crystal & theory & remark & result \\
\hline
amorphous Si$_{41.6}$O$_{8.8}$N$_{49.6}$ & r²SCAN+rVV10 & a learned potential made the glass & mean Born charge of N -2.40 e; mean Born charge of O -2.01 e; mean Born charge of Si 3.29 e \\
amorphous AsSe (atomic ratio As:Se = 32:68) & r²SCAN+rVV10 & a learned potential made the glass & mean Born charge of As 1.75 e; mean Born charge of Se -0.82 e \\
amorphous In$_{18.2}$Hf$_{9.5}$Zr$_{8.7}$O$_{63.6}$ & r²SCAN+rVV10 & a learned potential made the glass & mean Born charge of Hf 4.98 e; mean Born charge of In 3.37 e; mean Born charge of O -2.39 e; mean Born charge of Zr 5.01 e \\
amorphous Sc$_{20}$Y$_{20}$O$_{60}$ & r²SCAN+rVV10 & a learned potential made the glass & mean Born charge of O -2.45 e; mean Born charge of Sc 3.59 e; mean Born charge of Y 3.75 e \\